## rutile TiO2 with 2 Ti replaced by Al and 1 oxygen vacancy in a supercell of 16 formula units, epitaxial (110) film at 50% of the coherent strain on SnO2, lowest in energy of the configurations tested, space group Cm, referred to ideal rutile axes, a ≤ b
DFT-PBEsol results
remark: not checked against measurements; the rutile cell can't hold a distortion that may lower it; for one orientation of the dopants; undoped rutile TiO2 comes out much too soft; includes local shifts around the defects
mean polar displacement of Ti along a: 0.036 Å
mean polar displacement of Ti along b: 0.036 Å
mean polar displacement of Ti along c: 0.105 Å

## Ruddlesden-Popper Sr4Ti3O10 with 2 Al for Ti and 1 O vacancy in 2 formula units, lowest arrangement found, stress-free, space group Amm2, the ideal Ruddlesden-Popper cell's axes a ≤ b
r2SCAN+rVV10 results
remark: not checked against measurements; includes local shifts around the defects
mean polar displacement of Ti along a: 0.000 Å
mean polar displacement of Ti along b: 0.000 Å
mean polar displacement of Ti along c: 0.033 Å
ionic polarization from formal charges: 2.4 μC/cm²

## rutile TiO2 with 1 P for Ti and 1 N for O in 8 formula units, lowest arrangement found, stress-free, space group P1, the ideal rutile cell's axes a ≤ b
r2SCAN+rVV10 results
remark: not checked against measurements; undoped rutile TiO2 comes out much too soft; includes local shifts around the defects
mean polar displacement of Ti along a: 0.008 Å
mean polar displacement of Ti along b: 0.022 Å
mean polar displacement of Ti along c: 0.018 Å

## SrTiO3/SrHfO3 superlattice (perovskite structure, (111) orientation), 2 and 2 cation planes in turn, stress-free, space group Pc, pseudocubic axes a ≤ b ≤ c
DFT (LDA) results
remark: not checked against measurements; omits the quantum motion that keeps real SrTiO3 non-polar
mean polar displacement of Ti along a: 0.015 Å
mean polar displacement of Ti along b: 0.006 Å
mean polar displacement of Ti along c: 0.006 Å
ionic polarization from formal charges: 0.3 μC/cm²

## rutile TiO2 with 1 Mg for Ti and 1 W for Ti in 8 formula units, lowest arrangement found, stress-free, space group P1, the ideal rutile cell's axes a ≤ b
DFT (LDA) results
remark: not checked against measurements; undoped rutile TiO2 comes out much too soft; includes local shifts around the defects
mean polar displacement of Ti along a: 0.009 Å
mean polar displacement of Ti along b: 0.007 Å
mean polar displacement of Ti along c: 0.063 Å

## SrTiO3 crystallized in a perovskite lattice, (111) film clamped to the lattice of SrMoO3, space group P1, pseudocubic axes a ≤ b ≤ c
DFT (LDA) results
remark: not checked against measurements; functionals give different space groups; omits the quantum motion that keeps real SrTiO3 non-polar
mean polar displacement of Ti along a: 0.055 Å
mean polar displacement of Ti along b: 0.035 Å
mean polar displacement of Ti along c: 0.051 Å

## perovskite BaTiO3, (111) film at -2% biaxial strain, space group R3m, pseudocubic axes a ≤ b ≤ c
DFT (LDA) results
remark: not checked against measurements
mean polar displacement of Ti along a: 0.051 Å
mean polar displacement of Ti along b: 0.051 Å
mean polar displacement of Ti along c: 0.048 Å

## anatase TiO2 supercell of 8 formula units with 1 B and 1 Ta substituting for Ti, most favorable arrangement found, P1 symmetry, no external stress, a ≤ b in the ideal anatase frame
DFT-PBEsol results
remark: not checked against measurements; includes local shifts around the defects
mean polar displacement of Ti along a: 0.014 Å
mean polar displacement of Ti along b: 0.023 Å
mean polar displacement of Ti along c: 0.008 Å

## perovskite SrTiO3 with 1 Nb for Ti and 1 N for O in 8 formula units, lowest arrangement found, stress-free, space group P1, pseudocubic axes a ≤ b ≤ c
DFT (LDA) results
remark: not checked against measurements; omits the quantum motion that keeps real SrTiO3 non-polar; includes local shifts around the defects
mean polar displacement of Ti along a: 0.032 Å
mean polar displacement of Ti along b: 0.026 Å
mean polar displacement of Ti along c: 0.060 Å

## anatase TiO2 with 1 In for Ti and 1 F for O in 8 formula units, lowest arrangement found, stress-free, space group Cmm2, the ideal anatase cell's axes a ≤ b
DFT-PBEsol results
remark: not checked against measurements; includes local shifts around the defects
mean polar displacement of Ti along a: 0.000 Å
mean polar displacement of Ti along b: 0.000 Å
mean polar displacement of Ti along c: 0.047 Å
ionic polarization from formal charges: 4.8 μC/cm²

## La/Al co-doped SrTiO3 perovskite (1 La replacing Sr and 1 Al replacing Ti per 4 f.u.), lowest arrangement found, (001) film clamped to the lattice of SrVO3, space group P2, pseudocubic axes a ≤ b
DFT (LDA) results
remark: not checked against measurements; for one orientation of the dopants; omits the quantum motion that keeps real SrTiO3 non-polar; includes local shifts around the defects
mean polar displacement of Ti along a: 0.000 Å
mean polar displacement of Ti along b: 0.000 Å
mean polar displacement of Ti along c: 0.005 Å
ionic polarization from formal charges: 0.5 μC/cm²

## anatase-type TiO2 doped with 1 Ti-site In and 1 O-site Cl per 8 formula units, most favorable arrangement found, P1 symmetry, no external stress, a ≤ b in the ideal anatase frame
DFT (LDA) results
remark: not checked against measurements; functionals give different forms of the anatase cell; functionals disagree on how polar it is; one mode may be slightly unstable; includes local shifts around the defects
mean polar displacement of Ti along a: 0.061 Å
mean polar displacement of Ti along b: 0.039 Å
mean polar displacement of Ti along c: 0.009 Å

## SrTiO3 (perovskite, 8 f.u. cell, 4 Ba in place of Sr), one quasi-random cell, (110) film at +2% biaxial strain, space group Cc, pseudocubic axes a ≤ b
DFT (LDA) results
remark: not checked against measurements; for one orientation of the dopants; omits the quantum motion that keeps real SrTiO3 non-polar; includes local shifts around the defects
mean polar displacement of Ti along a: 0.062 Å
mean polar displacement of Ti along b: 0.062 Å
mean polar displacement of Ti along c: 0.125 Å

## SrTiO3/CaZrO3 superlattice (perovskite structure, (111) orientation), 2 and 2 cation planes in turn, stress-free, space group R3, pseudocubic axes a ≤ b ≤ c
DFT-PBEsol results
remark: not checked against measurements; omits the quantum motion that keeps real SrTiO3 non-polar
mean polar displacement of Ti along a: 0.104 Å
mean polar displacement of Ti along b: 0.104 Å
mean polar displacement of Ti along c: 0.104 Å

## SrTiO3 (perovskite, 4 f.u. cell, 1 Zr in place of Ti), (110) film coherently strained to SrRuO3, space group P1, pseudocubic axes with a ≤ b
DFT (LDA) results
remark: not checked against measurements; for one orientation of the dopants; omits the quantum motion that keeps real SrTiO3 non-polar; includes local shifts around the defects
mean polar displacement of Ti along a: 0.045 Å
mean polar displacement of Ti along b: 0.039 Å
mean polar displacement of Ti along c: 0.038 Å

## SrTiO3 crystallized in a perovskite lattice, (110) film at -1% biaxial strain, space group Imm2, pseudocubic axes a ≤ b
r2SCAN+rVV10 results
remark: not checked against measurements; functionals disagree on whether it's polar; omits the quantum motion that keeps real SrTiO3 non-polar
mean polar displacement of Ti along a: 0.018 Å
mean polar displacement of Ti along b: 0.018 Å
mean polar displacement of Ti along c: 0.000 Å

## anatase TiO2:Zn (1 Zn replacing Ti, 1 O vacancy, 16-formula-unit cell), most favorable arrangement found, cell and ions relaxed, space group Pm, axes referred to ideal anatase, a ≤ b
r2SCAN+rVV10 results
remark: not checked against measurements; includes local shifts around the defects
mean polar displacement of Ti along a: 0.000 Å
mean polar displacement of Ti along b: 0.003 Å
mean polar displacement of Ti along c: 0.006 Å

## zirconium-alloyed rutile TiO2 containing 1 Zr in place of Ti per 8 formula units, P1 film, (101) orientation, epitaxially clamped to MoO2, axes of the rutile aristotype
r2SCAN+rVV10 results
remark: not checked against measurements; for one orientation of the dopants; undoped rutile TiO2 comes out much too soft; includes local shifts around the defects
mean polar displacement of Ti along a: 0.016 Å
mean polar displacement of Ti along b: 0.053 Å
mean polar displacement of Ti along c: 0.002 Å

## perovskite CaTiO3 with 2 Al for Ti and 1 O vacancy in 8 formula units, lowest arrangement found, stress-free, space group P1, pseudocubic axes a ≤ b ≤ c
DFT (LDA) results
remark: not checked against measurements; includes local shifts around the defects
mean polar displacement of Ti along a: 0.020 Å
mean polar displacement of Ti along b: 0.008 Å
mean polar displacement of Ti along c: 0.009 Å

## tin-alloyed rutile TiO2 containing 1 Sn in place of Ti per 8 formula units, P1 film, (101) orientation, epitaxially clamped to SnO2, axes of the rutile aristotype
r2SCAN+rVV10 results
remark: not checked against measurements; for one orientation of the dopants; undoped rutile TiO2 comes out much too soft; includes local shifts around the defects
mean polar displacement of Ti along a: 0.028 Å
mean polar displacement of Ti along b: 0.028 Å
mean polar displacement of Ti along c: 0.009 Å

## rutile TiO2 with 1 Zr for Ti in 8 formula units, (001) film at +2% biaxial strain, space group C2, the ideal rutile cell's axes a ≤ b
DFT (LDA) results
remark: not checked against measurements; functionals disagree on how polar it is; undoped rutile TiO2 comes out much too soft; includes local shifts around the defects
mean polar displacement of Ti along a: 0.015 Å
mean polar displacement of Ti along b: 0.015 Å
mean polar displacement of Ti along c: 0.000 Å

## Ruddlesden-Popper-type Sr3Ti2O7 in which Sr is partly replaced by La and Na (1 and 1, respectively, per 2 formula units), lowest arrangement found, stress-free, space group P1, the ideal Ruddlesden-Popper cell's axes a ≤ b
r2SCAN+rVV10 results
remark: not checked against measurements; includes local shifts around the defects
mean polar displacement of Ti along a: 0.008 Å
mean polar displacement of Ti along b: 0.004 Å
mean polar displacement of Ti along c: 0.059 Å

## defective SrTiO3 in the perovskite structure with 1 Sr vacancy and 2 Ti-site Nb per 8 f.u., minimum-energy configuration among those sampled, fully optimized, P2 symmetry, a ≤ b ≤ c in pseudocubic notation
DFT-PBEsol results
remark: not checked against measurements; omits the quantum motion that keeps real SrTiO3 non-polar; includes local shifts around the defects
mean polar displacement of Ti along a: 0.000 Å
mean polar displacement of Ti along b: 0.000 Å
mean polar displacement of Ti along c: 0.107 Å

## perovskite (SrTiO3)_8 cell with N occupying 2 of the O positions and 1 more left vacant, lowest-energy ordering sampled, stress-free Pm structure, pseudocubic axes labeled so that a ≤ b ≤ c
r2SCAN+rVV10 results
remark: not checked against measurements; functionals disagree on whether it's polar; omits the quantum motion that keeps real SrTiO3 non-polar; includes local shifts around the defects
mean polar displacement of Ti along a: 0.000 Å
mean polar displacement of Ti along b: 0.002 Å
mean polar displacement of Ti along c: 0.056 Å

## Al/Ta-substituted SrTiO3 in the perovskite structure (1 Ti-site Al and 1 Ti-site Ta per 8 f.u.), lowest-energy ordering sampled, stress-free Pm structure, pseudocubic axes labeled so that a ≤ b ≤ c
DFT-PBEsol results
remark: not checked against measurements; omits the quantum motion that keeps real SrTiO3 non-polar; includes local shifts around the defects
mean polar displacement of Ti along a: 0.032 Å
mean polar displacement of Ti along b: 0.034 Å
mean polar displacement of Ti along c: 0.000 Å

## RP Sr3Ti2O7, (001) film clamped to the lattice of SrMoO3, space group Fmm2, the ideal Ruddlesden-Popper cell's axes a ≤ b
r2SCAN+rVV10 results
remark: not checked against measurements; functionals give different space groups
mean polar displacement of Ti along a: 0.063 Å
mean polar displacement of Ti along b: 0.063 Å
mean polar displacement of Ti along c: 0.000 Å

## rutile TiO2 with 2 Ti replaced by Al and 1 oxygen vacancy in a supercell of 8 formula units, lowest-energy configuration found, (001) film epitaxially strained to RuO2, space group Cm, axes of the ideal rutile cell with a ≤ b
r2SCAN+rVV10 results
remark: not checked against measurements; undoped rutile TiO2 comes out much too soft; includes local shifts around the defects
mean polar displacement of Ti along a: 0.031 Å
mean polar displacement of Ti along b: 0.031 Å
mean polar displacement of Ti along c: 0.045 Å
ionic polarization from formal charges: 11.2 μC/cm²

## tin-alloyed rutile TiO2 containing 1 Sn in place of Ti per 16 formula units, stress-free, space group Cm, the ideal rutile cell's axes a ≤ b
DFT-PBEsol results
remark: not checked against measurements; functionals disagree on whether it's polar; undoped rutile TiO2 comes out much too soft; includes local shifts around the defects
mean polar displacement of Ti along a: 0.010 Å
mean polar displacement of Ti along b: 0.023 Å
mean polar displacement of Ti along c: 0.000 Å

## cerium-alloyed rutile TiO2 containing 3 Ce in place of Ti per 8 formula units, one special quasirandom structure, relaxed to zero stress, C2, a ≤ b in the ideal rutile setting
DFT (LDA) results
remark: not checked against measurements; undoped rutile TiO2 comes out much too soft; includes local shifts around the defects
mean polar displacement of Ti along a: 0.160 Å
mean polar displacement of Ti along b: 0.160 Å
mean polar displacement of Ti along c: 0.000 Å

## rutile TiO2 with 2 Ti replaced by Al and 1 oxygen vacancy in a supercell of 16 formula units, lowest arrangement found, stress-free, space group Fmm2, the ideal rutile cell's axes a ≤ b
DFT (LDA) results
remark: not checked against measurements; functionals disagree on whether it's polar; undoped rutile TiO2 comes out much too soft; includes local shifts around the defects
mean polar displacement of Ti along a: 0.034 Å
mean polar displacement of Ti along b: 0.034 Å
mean polar displacement of Ti along c: 0.000 Å

## (In, W) co-doped rutile TiO2 with 2 In and 1 W on Ti sites in 8 formula units, lowest-energy configuration found, zero stress, space group Imm2, ideal rutile axes a ≤ b
r2SCAN+rVV10 results
remark: not checked against measurements; undoped rutile TiO2 comes out much too soft; includes local shifts around the defects
mean polar displacement of Ti along a: 0.042 Å
mean polar displacement of Ti along b: 0.042 Å
mean polar displacement of Ti along c: 0.000 Å

## CaTiO3 (perovskite, 8 f.u. cell, 1 Mg in place of Ca), stress-free, space group Pm, pseudocubic axes a ≤ b ≤ c
DFT-PBEsol results
remark: not checked against measurements; includes local shifts around the defects
mean polar displacement of Ti along a: 0.004 Å
mean polar displacement of Ti along b: 0.000 Å
mean polar displacement of Ti along c: 0.085 Å